compound, symmetry, case, theory, calculated bandgap energy [eV], experiment
Ca₂MnO₃, "Immm, orthorhombic", +3.6% [010] uniaxial strain, PBEsol+DMFT, 4.5, -
WSnO4, P213, -, AM05, 3.6, "band gap = 2.6 eV (β, cubic)"